DFT results

TM gives AlN₂Sc [I4₁/amd] (pressurized to 12 GPa) an atomic volume of 9.5 Å3/atom.